At the r2SCAN ΔSCF on r2SCAN+rVV10 geometries level, a surface Ga atom (bonded to H and 3 O; 1.8 Å below the adsorbate-free surface's top heavy atom) beside reacted SiH4 (split into SiH3 (on O) and H (on Ga)) on pristine surface of amorphous InGaZnO4 (coverage 0.86 per nm²) (remark: its lab check passed, but had no case like this; one small patch, and a learned potential made the glass; its calibration, in a metal, may not carry over; other products may be lower) shows an E_B(Ga 2p3/2) (adsorbate-free surface E_vac = 0, calibrated to one experimental line) of 1123.03 eV.
At the r2SCAN+rVV10 level, the Cl_S–V_S complex with the vacancy across the layer in free-standing monolayer 2H-WS2 (remark: such values missed their lab check) shows a transition level ε(+1/0) measured from the VBM of 0.75 eV, a transition level ε(+1/0) measured down from the CBM of 1.22 eV, a vacuum-aligned ε(+1/0) of -5.20 eV, a transition level ε(0/-1) measured from the VBM of 1.88 eV, a transition level ε(0/-1) measured down from the CBM of 0.09 eV and a vacuum-aligned ε(0/-1) of -4.07 eV.
At the PBE0-D3(BJ)//ωB97X-D3(BJ) level, gaseous YH(OEt)2 (name: diethoxohydridoyttrium) (remark: not checked against measurements) shows a vertical ionisation energy (VIE) of 8.48 eV, an adiabatic ionisation potential (AIP) of 8.02 eV, an EA_vert of 0.40 eV, an adiabatic electron affinity of 0.63 eV and an anion VDE of 0.77 eV.
According to transition-state theory on r2SCAN+rVV10, the reaction SbH3(g) → SbH2* + H* (dissociative adsorption) at the two atoms of one dimer (bare Ge and bare Ge) on clean Si(001)-2×1 (2.36 nm² cell) (remark: this method missed its lab check on barriers; a barrierless path may exist) has a log10(rate/s⁻¹) per free site from the gas at 1 Torr, 400 °C of 4.0, a log10(rate/s⁻¹) per free site from the gas at 1 Torr, 600 °C of 3.7, a log10(rate/s⁻¹) per free site from the gas at 1 Torr, 800 °C of 3.5, a log10(rate/s⁻¹) per free site from the gas at 1 Torr, 1000 °C of 3.4, a log10 of the rate coefficient in s⁻¹ for crossing the barrier out of the adsorbed state at 400 °C of 7.9 and a log10 of the rate coefficient in s⁻¹ for crossing the barrier out of the adsorbed state at 600 °C of 9.0.